compound; system; theory; remark; molecular adsorption energy (negative if bound) [eV]
bare Ru(0001); "HfCl4 adsorbed on a full inhibitor layer of p-toluidine (bound by toluidine → C7H8N* + ½ H2; 1.9 per nm²), less one molecule per cell,, 1.57 nm² cell"; r²SCAN+rVV10; not checked against measurements; -3.10
bare a-HfO2; "HfCl4 adsorbed on a full inhibitor layer of aniline (bound by aniline → C6H6N* + H*; 1.7 per nm²), less one molecule per cell,, 1.19 nm² supercell"; ωB97M-V//r²SCAN+rVV10; "not checked against measurements; one patch of a glass that a learned potential made; the reference layer relaxed to a lower form"; -3.42
pristine W(110); "bis(ethylbenzene)molybdenum adsorbed on a full inhibitor layer of aniline (bound by aniline → C6H6N* + ½ H2; 2.7 per nm²), 1.48 nm² supercell"; r²SCAN+rVV10; "not checked against measurements; a structure isn't fully relaxed"; -0.99
β-Si3N4(0001) with 6.0 OH and 6.0 NH per nm², carrying the product of O-H* + Mo(MeCp)(CO)2(NO) → O-Mo(CO)2(NO)* + MeCpH; H2 adsorbed, 1.50 nm² supercell; ωB97M-V//r²SCAN+rVV10; "not checked against measurements; the precursor's own reaction is doubtful; the slab has a lower form"; -0.33